amorphous oxide of In and Ga in the atomic ratio 2:1, O atom (bonded to 4 In; 3.26 Å from the defect) at interstitial H (charge -1; as H on metal; nearest metals In at 1.7 Å, Ga at 2.6 Å, In at 2.8 Å, In at 3.0 Å and In at 3.4 Å); LAK on r2SCAN geometries (remark: such values missed their lab check; a learned potential made the glass; usually not the lowest form at this charge; includes a lasting rearrangement of the glass); ¹⁷O C_Q: 3.83 MHz
inward migration of nitrogen at the stepped (211) surface of iridium, N coverage 9.6 nm⁻² (7 per cell), least strongly bound atom, lowest-energy subsurface site at depth ≤ 2.15 Å → lowest-energy site at depth 2.15–4.3 Å, others stay on the surface; rev-vdW-DF2 (remark: not checked against measurements); overall barrier height excluding zero-point energy: 1.84 eV; zero-point energy correction to the barrier: -0.04 eV; pre-exponential factor at 300 °C: 9.6e+12 s⁻¹
Ga3AlP4 (P-43m), Co on Ga's site, an ordered alloy; DFT (r2SCAN) (remark: this charge state isn't settled); dNN(Co–P) at q = 0: 2.24 angstrom; Co displacement from the ideal lattice site, charge state 0: 0.00 angstrom
amorphous oxide of In and Ga in the atomic ratio 1:2, O atom (neighbours Ga at 1.82 Å (which has 4 O), Ga at 1.91 Å (5 O), In at 2.12 Å (6 O)), defect-free, melt-quenched sample 6, broadened by 1 eV, energy scale aligned to the experimental peak of ZnO; LAK with a full core hole on r2SCAN geometries (remark: not checked against measurements; a learned potential made the glass); absolute height of the 1st of 3 peaks in the oxygen K-edge absorption spectrum: 0.78 Mb; peak absorption cross section at the oxygen K edge (2nd peak out of 3): 0.98 Mb; peak absorption cross section σ_peak at the oxygen K edge (3rd peak out of 3): 0.65 Mb
unsupported (101) nanosheet comprising 6 cationic layers of t-Hf0.5Zr0.5O2 (P42/nmc), indexed on a 3.6 × 3.6 × 5.2 Å cell, Hf and Zr in alternate planes, with 2 H2O taken up on each face, doped with 1 Ti for Hf per 45 Å² cell, dopants in the outermost cation layer at the face with the higher vacuum level before doping; r2SCAN+rVV10 (remark: not checked against measurements); ECN_av(Ti): 4.1; ⟨d_bond⟩ of Ti: 1.879 angstrom; average Bader charge on the titanium atoms: 2.30 e; bond-vector change averaged over bonds far from the dopants: 0.01 angstrom
amorphous HfO2 layer between (001)-oriented Ti3AlC electrodes, Al atom (bonded to 1 N at 1.84 Å and 7 Ti at 2.79 to 3.17 Å; bonded to the added N; in the electrode's outer plane) at N on O's site (1.6 Å into the amorphous HfO2 from the electrode's outer plane) in a stack; r2SCAN ΔSCF (remark: atoms' shifts narrowly missed their lab check; one small model of the interface; the stack's own moments are left out); Al 2p BE (vs. EF, calibrated to one measured line): 72.45 eV
gas-phase reaction GaH2(SiH3) → GaH + SiH4; transition-state theory on PBE0-D3(BJ) (remark: not checked against measurements); log10(k∞/s⁻¹) at 300 °C: -0.8; log10(k∞/s⁻¹) at 400 °C: 1.2
rock salt ZnO with Ga on 12.5% of the cation sites and compensating vacancies on 6.25% of the cation sites, stress-free, one quasi-random Zn39Ga6O48 cell; r2SCAN+rVV10 (remark: this method missed its lab check); ΔE relative to wurtzite: 68.3 meV per formula unit
a free-standing (001) film of 6 cation layers cut from monoclinic (P21/c) Hf0.5Zr0.5O2, Hf and Zr in alternate planes, 2×1 cell, bare, doped with 1 Zn for Hf and 1 O vacancy per 53 Å² cell, dopants in the middle layers; one-shot HSE06 on r2SCAN+rVV10 orbitals and geometries (remark: not checked against measurements); incorporation energy of Zn from wurtzite ZnO, with monoclinic HfO2 as by-product: 1.570 eV per Zn
HMe-amd adsorbed on Ni/Si-terminated NiSi(010) (axes b < a < c), HMe-amd: N,N'-dimethylacetamidine; r2SCAN+rVV10//rev-vdW-DF2 (remark: the same calculation in rev-vdW-DF2 missed its lab check); adsorption energy E_ads (negative = bound): -2.72 eV; formation energy relative to CH4(g), NH3(g) and H2(g): 2.43 eV
monoclinic HfO2 (P21/c), Si on Hf's site next to Si on Hf's site, charge +1, C1 symmetry, local vibrational mode: the 2nd highest of 2, mainly a stretch of O-Si; DFT (r2SCAN) (remark: its lab check passed, but had no case like this); harmonic frequency shift Δω of the defect with a ³⁰Si–³⁰Si pair relative to ²⁸Si–²⁸Si: -8.7 cm^-1; harmonic isotopic shift on replacing ¹⁶O with ¹⁸O at a site 1.66 Å from the defect's Si: -22.6 cm^-1
amorphous oxide of In and Zn in the atomic ratio 1:1, H atom (of a hydroxyl; nearest O at 1.010 and 1.53 Å; its O has In at 2.07 Å (which has 5 O), In at 2.30 Å (6 O), In at 2.47 Å (6 O)) at interstitial H (charge +1; as a hydroxyl; nearest metals In at 2.6 Å, Zn at 2.6 Å, In at 2.6 Å, In at 2.7 Å and In at 3.2 Å); LAK on r2SCAN geometries (remark: such values missed their lab check, which had only other elements; a learned potential made the glass); C_Q(²H): 0.161 MHz; η (EFG): 0.11
C-type yttrium sesquioxide, (Si_Y–V_O) defect complex, charge +1, on the Y site with 6 O at 2.25 to 2.33 Å, atom: Si with 3 O at 1.73 to 1.74 Å, part of the defect; HSE06 ΔSCF on r2SCAN geometries (remark: such values missed their lab check; the frozen core may make Si's shifts 10 to 20% too large); ΔEB(Si 2p) relative to Si_Y (q = +1): -1.50 eV
wurtzite beryllium monoxide (P63mc, hexagonal), Be-vacancy-assisted migration of Be-site Cd, path: the lowest for long-range travel within one plane, charge -2; DFT (r2SCAN) (remark: not checked against measurements); migration barrier Em: 2.12 eV
the reaction Rh(acac)(cod)* → Rh(acac)* + cod* on Rh(211) precovered with 11.2 H per nm², 1.78 nm² cell, acac: acetylacetonate, cod: 1,5-cyclooctadiene; r2SCAN+rVV10//rev-vdW-DF2 (remark: the same calculation in rev-vdW-DF2 missed its lab check on clean surfaces' barriers; a lower path may have been missed; only an estimate, as no saddle converged; the slab's lower magnetic state isn't used); ETS − EIS, with the adsorbed reactant as initial state: 1.25 eV; Ea,app (from the gas-phase reactant): -1.81 eV
rearranged form of fluorinated β-Ga2O3(010), with terminal F and bridging F, recoil ejection of O from the surface, kick along the outward normal to the O atom, which has 4 O-Ga bonds to the surface and lies 3.01 Å below the highest atom, 1.37 nm² cell at 0 K, one trajectory after a recoil of 11.9 eV; r2SCAN molecular dynamics; force on oxygen directed back towards the surface at 4.58 fs: 5.67 eV/Å; force on oxygen directed back towards the surface at 9.69 fs: 6.12 eV/Å; force on oxygen directed back towards the surface at 15.37 fs: 5.29 eV/Å; force on oxygen directed back towards the surface at 23.47 fs: 2.23 eV/Å; force on oxygen directed back towards the surface at 34 fs: 1.01 eV/Å; force on oxygen directed back towards the surface at 47.88 fs: 0.18 eV/Å
zircon (ZrSiO4), (P_Si–V_Zr) defect complex, charge -3, atom: O with 1 Si at 1.59 Å and 1 Zr at 2.06 Å, 2.2 Å from the defect; r2SCAN ΔSCF (remark: such values missed their lab check); ΔEB(O 1s) relative to the perfect crystal: -2.01 eV; O 1s BE shift due to initial-state effects, relative to the perfect lattice: -2.05 eV; final-state term of the O 1s CLS (referenced to the defect-free bulk): 0.04 eV
aluminium arsenide (AlAs), F_i, charge state -1, free-carrier scattering neglected, defect concentration 1 × 10²⁰ cm⁻³; r2SCAN + T-matrix and Boltzmann transport (remark: this method missed its lab check on dopants that give free carriers; the defect's scattering is probably a little low); lattice thermal conductivity κL at 300 K with the defect modeled as a massless force-constant perturbation: 47.7 W/(m K)
amorphous oxide of Ga and Zn in the atomic ratio 5:1, Ga atom (bonded to 5 O; 3.24 Å from the defect) at an O vacancy with one H 2.8 Å away (charge -1; as H on metal; the missing O was bonded to 3 Ga; the metals nearest to the vacant site are Ga at 1.5 Å, Ga at 1.6 Å, Ga at 2.3 Å, Ga at 2.9 Å and Ga at 3.1 Å); HSE06 on r2SCAN geometries (remark: such values missed their lab check; a learned potential made the glass; metals trap two of the electrons); ⁷¹Ga quadrupole coupling constant (C_Q): 20.0 MHz
HF/H3O⁺ cleavage of the Si–H bond of the silicon model cluster Si(SiH3)2(OH)–H in water, microsolvated by 3 additional H2O, c(preassociated etchant) = 1 mol/L, associative path; LC-ωPBE-D3(BJ)/SMD//B3LYP-D4 (remark: this method missed its lab check); Δ‡G at 25 °C (greatest increase from the reactants or any preceding local minimum): 71.1 kJ mol⁻¹; per-bond log10 TST rate (rate in s⁻¹) for 1 M preassociated etchant at T = 25 °C: 0.3
bare α-Al2O3(1-102), etch step *OH + *OH → *O + H2O(g) (H2O forming from OH and a neighbouring OH; once the site has reacted with 2 HF), 1.22 nm² cell; rev-vdW-DF2//r2SCAN+rVV10 (remark: not checked against measurements; a better way to the gas may need less; the initial surface may have a lower form); ΔE_overall (maximum of later-state minus earlier-state energy, incl. desorption): 3.77 eV
amorphous multicomponent oxide with In, Ga and Zn cations in a mole ratio of 3:2:1, In atom (bonded to 6 O; 3.69 Å from the defect) at an O vacancy holding one H (charge +1; as H on metal; the missing O was bonded to 1 In, 2 Ga and 1 Zn; nearest metals Ga at 1.9 Å, In at 2.4 Å, Zn at 2.5 Å, Ga at 2.6 Å and Ga at 3.5 Å); DFT (r2SCAN) (remark: such values missed their lab check, which had only other elements; a learned potential made the glass); ¹¹⁵In C_Q: -101 MHz; η (EFG): 0.51
sinoite (disilicon dinitride oxide), (B_Si–B_Si) defect complex, charge -1, spin 1/2, about C1 symmetry, nucleus: O with 2 Si at 1.62 to 1.63 Å, 2.82 Å from the atom with the most spin; PBEsol on HSE06 geometries; ¹⁷O isotropic hyperfine coupling constant: -2.56 MHz; ¹⁷O anisotropic HFCC A_aniso (A∥ = A_iso + 2A_aniso): -3.46 MHz; ¹⁷O quadrupolar coupling constant CQ: -5.14 MHz; Voronoi atomic spin population ρ: 0.019 electrons
Sn diffusion along the coincidence interface of Mo(110) with Ti-terminated TiN(111), matched at 14:13 surface cells, rotated by 0.8°, TiN strained by 0.2% and -2.7%; DFT (r2SCAN) (remark: this method missed its lab check; an idealized interface); ΔE_seg (reference: most stable solute site in bulk Mo, negative = segregation favored): -0.75 eV
sphalerite (zinc monosulfide), Cr_Zn, most stable geometry for each charge state; hybrid DFT (HSE06) (remark: not checked against measurements); Fermi level above EV at which the stable charge state changes between 0 and -1, for a hydrostatic volume change of -1.5%: 2.698 eV; Fermi level above EV at which the stable charge state changes between 0 and -1, for a hydrostatic volume change of +1.5%: 2.701 eV; Ev-referenced 0/-1 charge-state transition energy at -2% biaxial strain in the (001) plane, most favourable orientation: 2.681 eV; Ev-referenced 0/-1 charge-state transition energy at +2% biaxial strain in the (001) plane, most favourable orientation: 2.691 eV; defect level E(0/-1) − Ev in the most stable orientation, uniaxially stressed along [110] to -1% strain: 2.670 eV; defect level E(0/-1) − Ev in the most stable orientation, uniaxially stressed along [110] to +1% strain: 2.698 eV
N-modified Cu(110) (8.4 N nm⁻² added to the bare surface), recoil ejection of N from the surface, outermost N atom with 4 N-Cu bonds to the surface, 6.308 eV recoil along the outward surface normal, 0.72 nm² cell, 0 K, single trajectory; r2SCAN molecular dynamics; force on nitrogen directed back towards the surface at 81.39 fs: 0.10 eV/Å
amorphous multicomponent oxide with In, Ga and Zn cations in a mole ratio of 5:1:3, Zn atom (bonded to 4 O; 2.59 Å from the defect) at interstitial H (charge +1; as a hydroxyl; nearest metals Zn at 2.4 Å, Ga at 2.4 Å, In at 2.4 Å, In at 2.5 Å and Zn at 2.6 Å); DFT (r2SCAN) (remark: such values missed their lab check; a learned potential made the glass); ⁶⁷Zn quadrupole coupling C_Q (eQV_zz/h): -18.6 MHz; η (EFG): 0.11
amorphous In-Ga-Zn oxide (In:Ga:Zn = 1:1:2), In atom (with a share of the trapped electrons; neighbours O at 2.11, 2.12, 2.25 and 2.44 Å; nearest metal Ga at 2.67 Å; 4.56 Å from the defect) at interstitial H (charge -1; as a hydroxyl; nearest metals Zn at 2.5 Å, Zn at 2.6 Å, Zn at 2.6 Å, Zn at 2.6 Å and In at 2.7 Å); DFT (r2SCAN) (remark: a learned potential made the glass; it may ionize in a larger cell; metals trap two of the electrons, and in HSE06 such forms are almost never as stable as charge +1; includes a lasting rearrangement of the glass); s-electron gain inside the atomic sphere vs. the same atom with no defect: 0.07
amorphous Al2O3 on monolayer MoS2, Al atom (bonded to 3 O at 1.68 to 1.92 Å and 1 F at 1.77 Å; bonded to the added F; 2.5 Å into the amorphous Al2O3 from the interface) at an O dangling bond (backed by two Al) with F in place of the O (charge 0; 2.0 Å into the amorphous Al2O3 from the interface) in a stack; PBEsol ΔSCF on HSE06+D3(BJ) geometries (remark: atoms' shifts narrowly missed their lab check; one small model of the interface; the frozen core made Al's shifts 12% off in test molecules); Al 2p XPS peak shift toward higher binding energy from the average position inside the amorphous Al2O3 before the defect is introduced: 0.39 eV; initial-state (IS) core-level shift ΔEIS of Al 2p, with the mean binding energy inside the defect-free amorphous Al2O3 taken as zero: 0.19 eV; Al 2p binding energy shift arising from final-state effects, relative to the average line inside the amorphous Al2O3 in the absence of the defect: 0.20 eV
gaseous W(CH3)5I; ωB97X-D3(BJ); molecular dipole moment: 2.06 D
bare Co(0001), C atom (in C2H6N; bonded to 3 H and N; one of 2 alike) of the adsorbed product of the step Ti(NMe2)4 → Ti(NMe2)3* + NMe2*, coverage 1.19 per nm²; r2SCAN+rVV10 (remark: the product may have lower forms); shortest C–H bond: 1.09 angstrom; d_max(C–H): 1.10 angstrom; carbon–nitrogen bond length: 1.46 angstrom; Δz above the uppermost heavy atom of the adsorbate-free surface: 2.7 angstrom
amorphous W50Si20N30 with one added Ru atom, relaxed from the largest voids, site-averaged; DFT (r2SCAN) (remark: not checked against measurements; a learned potential made the glass; an estimate, as the glass settled further at some sites); solution energy referenced to bulk Ru: 0.36 eV